Simulation summary

We ran r2SCAN on YSeS (space group #1) and found that its K_0 is 68 GPa.